Calculated properties

Ni-Al compound Ni2Al3 (P-3m1, No. 164), (02-21) face, outer planes as cut: Ni/Ni/Al/Al2 at depths of 0.0/0.1/0.8/0.9 Å, axes: 4.0 × 4.0 × 4.9 Å | rev-vdW-DF2 (remark: not checked against measurements) | vacuum work function: 4.57 eV
IrAl (Pm-3m), (100) surface, 17.9 Å slab, with a stepped cut in a cell of 4.23 × 4.23 Å | r2SCAN meta-GGA | vacuum work function: 4.17 eV
W(110) with Cr in a quarter of its top layer | DFT (PBEsol) (remark: the added element's arrangement is assumed) | vacuum work function: 4.81 eV
bare Re(0001) | r2SCAN+rVV10 | vacuum work function: 5.11 eV
(110) surface of molybdenum | RPBE | vacuum work function: 4.43 eV
W-Al compound WAl5 (P6_322, No. 182), (10-11) face, outer planes as cut: Al/Al/Al/Al at depths of 0.0/0.3/0.7/1.0 Å | r2SCAN+rVV10//rev-vdW-DF2 (remark: not checked against measurements) | vacuum work function: 4.30 eV
palladium silicide (20-21) surface (P-62m, No. 189), outer planes as cut: Pd/Si/Pd/Pd2Si at depths of 0.0/0.1/0.4/0.5 Å | r2SCAN+rVV10//rev-vdW-DF2 (remark: not checked against measurements) | vacuum work function: 4.93 eV; vs experimental value: Pd2Si (P-62m): work function 5.1 eV
Mo5Si3 (I4/mcm), (101) surface, outer planes as cut: Si/Mo/Mo/Si at depths of 0.0/0.4/1.1/1.5 Å, axes: 9.7 × 9.7 × 4.9 Å | rev-vdW-DF2 (remark: not checked against measurements) | vacuum work function: 4.57 eV
nickel monoaluminide (Pm-3m, No. 221), (5 -1 1)-oriented surface, unreconstructed, vicinal to Al-ended (100), lowest-energy edge termination in PBEsol at midway chemical potentials, whose least coordinated atom is Al with 7 neighbours, with 1 fewer Al atom per period than the crystal and its terraces would have | DFT (PBEsol) (remark: not checked against measurements) | vacuum work function: 4.18 eV
nickel monosilicide (201) surface (Pnma, No. 62), outer planes as cut: Ni/Si/Si/Ni at depths of 0.0/0.4/0.6/1.0 Å, axes: 5.2 × 3.4 × 5.6 Å | optB88-vdW//rev-vdW-DF2 (remark: not checked against measurements) | vacuum work function: 4.96 eV; vs experimental value: NiSi (Pnma): work function 4.84 eV
aluminum (211) surface (Fm-3m, No. 225), slab t = 15.5 Å, (1×1) relaxed, layer spacing at cut d = 0.81 Å | r2SCAN meta-GGA | vacuum work function: 4.16 eV; vs experimental value: Al (Fm-3m): work function 4.28 eV (clean metal electrode)
tantalum trialuminide (112) surface (I4/mmm, No. 139), axes: 3.8 × 3.8 × 8.6 Å | optB88-vdW//rev-vdW-DF2 (remark: not checked against measurements) | vacuum work function: 4.51 eV; vs experimental value: Al3Ta (phase not stated): work function 3 eV (1500 K, approximate)
HfSi (Pnma), (111) surface, outer planes as cut: Hf/Si/Hf/Si at depths of 0.0/0.3/0.4/1.1 Å, axes: 6.9 × 3.8 × 5.2 Å | optB88-vdW//rev-vdW-DF2 (remark: not checked against measurements) | vacuum work function: 3.84 eV
one layer of pseudomorphic Co on Rh(111) | RPBE (remark: the added element's arrangement is assumed) | vacuum work function: 4.53 eV
Ru (P63/mmc), (10-12) surface, unreconstructed, terrace ending in a close pair of planes, vicinal to (10-11), lowest-energy edge termination in PBEsol, whose least coordinated atom is Ru with 7 neighbours | RPBE on rescaled PBEsol geometries (remark: not checked against measurements) | vacuum work function: 4.41 eV; vs experimental value: Ru (hcp, P63/mmc): work function 4.71 eV (298 K)
rhodium silicide (Rh2Si) (Pnma, No. 62), (102) face, outer planes as cut: Si/Si2/Si/Rh at depths of 0.0/0.2/0.4/0.6 Å, axes: 5.5 × 3.9 × 7.4 Å | optB88-vdW//rev-vdW-DF2 (remark: not checked against measurements) | vacuum work function: 4.76 eV
diplatinum silicide (211) surface (I4/mmm, No. 139), outer planes as cut: Pt/Si/Pt/Pt at depths of 0.0/0.4/0.8/1.7 Å, axes: 4.0 × 4.0 × 6.0 Å | optB88-vdW//rev-vdW-DF2 (remark: not checked against measurements) | vacuum work function: 5.13 eV; vs experimental value: Pt2Si (I4/mmm): work function 5.6 eV (approximate mid-value of reported values)
Zr(0001) | RPBE (remark: the program warned about an electronic state; the slab's magnetism may be an artefact) | vacuum work function: 4.03 eV
molybdenum disilicide (110) surface (I4/mmm, No. 139), axes: 3.2 × 3.2 × 7.9 Å | optB88-vdW//rev-vdW-DF2 (remark: not checked against measurements) | vacuum work function: 4.42 eV; vs experimental value: MoSi2 (I4/mmm): work function 4.5 eV
Ti(0001) under 1.5% of biaxial compression | r2SCAN+rVV10 | vacuum work function: 4.06 eV
scandium trialuminide (221) surface, L12 structure, unreconstructed, vicinal to (111), second lowest-energy edge termination in PBEsol at midway chemical potentials, whose least coordinated atom is Al with 7 neighbours, with 0.33 fewer Sc atoms per period than the crystal and its terraces would have | LDA on rescaled PBEsol geometries (remark: not checked against measurements) | vacuum work function: 4.29 eV
iridium (701) surface (Fm-3m, No. 225), vicinal to (100), no surface reconstruction | LDA on rescaled PBEsol geometries (remark: not checked against measurements) | vacuum work function: 5.72 eV; vs experimental value: Ir (fcc, Fm-3m): work function 5.27 eV (298 K)
cobalt disilicide (335) surface, CaF2 type, unreconstructed, vicinal of (111), intact Si-Co-Si terrace layer, 3rd lowest-energy edge (PBEsol, midpoint μ), min. CN = 4 at Co, ΔN_Si = −1 per period vs. bulk + terraces | DFT (PBEsol) (remark: not checked against measurements) | vacuum work function: 4.66 eV
dinickel silicide (001) surface (Pnma, No. 62), outer planes as cut: Ni/Si/Ni/Ni at depths of 0.0/0.4/1.0/1.7 Å, axes: 5.0 × 3.7 × 7.0 Å | rev-vdW-DF2 (remark: not checked against measurements) | vacuum work function: 4.72 eV; vs experimental value: Ni2Si (Pnma): work function 4.94 eV
ruthenium aluminide (210) surface (Pm-3m, No. 221), outer planes as cut: Ru/Al/Ru/Al at depths of 0.0/0.7/1.3/2.0 Å | rev-vdW-DF2 (remark: not checked against measurements) | vacuum work function: 4.68 eV
NbAl3 (I4/mmm), (110) surface, outer planes as cut: Al2/AlNb/Al2/AlNb at depths of 0.0/1.4/2.7/4.1 Å, axes: 3.8 × 3.8 × 8.6 Å | r2SCAN+rVV10//rev-vdW-DF2 (remark: not checked against measurements) | vacuum work function: 4.02 eV
ZrAl3 (I4/mmm), (001) surface, outer planes as cut: Al/Zr/Al2/Zr at depths of 0.0/0.1/2.2/4.2 Å, axes: 4.0 × 4.0 × 17.3 Å | optB88-vdW//rev-vdW-DF2 (remark: not checked against measurements) | vacuum work function: 4.26 eV; vs experimental value: ZrAl3 (phase not stated): work function 3.31 eV (1400 K, approximate)
nickel disilicide (111) surface (Fm-3m, No. 225), outer planes as cut: Si/Si/Ni/Si at depths of 0.0/1.6/2.4/3.1 Å | RPBE//rev-vdW-DF2 (remark: not checked against measurements) | vacuum work function: 5.01 eV; vs experimental value: NiSi2 (Fm-3m): work function 5.03 eV
VAl3 (I4/mmm), (103) surface, outer planes as cut: Al/Al/V/Al at depths of 0.0/0.6/1.1/1.7 Å, axes: 3.8 × 3.8 × 8.3 Å | RPBE//rev-vdW-DF2 (remark: not checked against measurements) | vacuum work function: 4.26 eV
titanium monosilicide (111) surface (Pnma, No. 62), outer planes as cut: Si/Ti/Ti/Si at depths of 0.0/0.3/0.5/0.8 Å, axes: 6.5 × 3.6 × 5.0 Å | r2SCAN+rVV10//rev-vdW-DF2 (remark: not checked against measurements) | vacuum work function: 4.18 eV
cobalt monosilicide (301) surface (P2_13, No. 198), outer planes as cut: Co/Co/Co/Si at depths of 0.0/0.1/0.3/0.6 Å | r2SCAN+rVV10//rev-vdW-DF2 (remark: not checked against measurements) | vacuum work function: 4.47 eV; vs experimental value: CoSi (P213): work function 4.87 eV (polycrystal)
cobalt (01-18) surface (P6_3/mmc, No. 194), vicinal to (0001), no surface reconstruction | RPBE on rescaled PBEsol geometries (remark: not checked against measurements) | vacuum work function: 4.43 eV; vs experimental value: Co (phase not stated): work function 5 eV (clean surface in vacuum)